With r2SCAN meta-GGA, we obtain for Zn2LiBO4 (space group Pnma) a total magnetic moment per atom of 0.00 μB/atom. Calculations on Cu2BaS2 (space group P-3m1) with r2SCAN+rVV10 yield a total magnetic moment per atom of 0.00 μB/atom. With r2SCAN meta-GGA, we obtain for IrNbGe (space group Pnma) a total magnetic moment per atom of 0.00 μB/atom. Calculations on CaSr2PN (space group Ima2) with r2SCAN meta-GGA yield a total magnetic moment per atom of 0.00 μB/atom.